Computed values

amorphous InGaZnO4, In atom (bonded to 6 O; to 5 O without the defect; 3.95 Å from the defect) at interstitial H (charge -1; as H on metal; nearest metals Ga at 1.6 Å, In at 2.1 Å, In at 2.7 Å, Zn at 3.3 Å and In at 3.4 Å) by r2SCAN (remark: such values missed their lab check, which had only other elements; a learned potential made the glass; usually not the lowest form at this charge) -> quadrupole coupling C_Q of ¹¹⁵In -285 MHz, field-gradient asymmetry η 0.63